First-principles data

Calculations on Ga₂In₅As₂Sb₅ (R3m) with revTPSS (remark: doubtful: it includes the strain energy of another functional's geometry) yield a heat of formation of -0.07 eV atom⁻¹. With r2SCAN+D3(BJ), we obtain for TeBr₃ (Cm) a lowest zone-center optical phonon frequency (negative if imaginary) of 31.04 1/cm. Calculations on CaB₂ZrO₆ (R3̄c) with r2SCAN+rVV10 yield an electron band mass of 2.02 m₀. With DFT-HSE06, we obtain for PdCu2Sn4 (R-3m) a heat of formation of -0.16 eV atom⁻¹. Calculations on HgSiN2 (I-42d) with DFT (LDA) yield a calculated VBM–CBM gap of 0.71 eV. Calculations on Ca₂Pd₂Cd (Immm) with DFT-r2SCAN yield a heat of formation of -0.68 eV atom⁻¹. Calculations on MgRuAgSi (F-43m) with DFT-r2SCAN yield a volumetric mass density of 7.502 g/cm^3, an average distance from each atom to its closest neighbor of 2.658 Å, a lattice parameter along the a axis of 6.139 Å and an average of the 8 shortest interatomic distances from the Ag site of 2.658 Å. Calculations on KLa₂NbO₆ (C2/m) (+3% biaxial strain in the (010) plane) with PET-OMat-S (machine-learned potential) (remark: without LO-TO splitting) yield a maximum zone-center phonon frequency (no LO-TO splitting) of 746 1/cm. Calculations on CsAlF4 (P4/mmm) (on the lattice of RbAlF4) with DFT-HSE06 yield an average distance from each atom to its closest neighbor of 1.978 Å and an average of the 8 shortest interatomic distances from the Cs site of 2.964 Å. Calculations on fergusonite yttrium niobate with DFT-r2SCAN yield a min. NN distance for Nb of 1.855 Å. Calculations on La₄Ni₃PtSi₄ (C2) with DFT-PBEsol yield a bulk modulus K of 105 GPa. Calculations on SrCaPBr (R3m) with DFT-HSE06 yield a calculated VBM–CBM gap of 2.34 eV.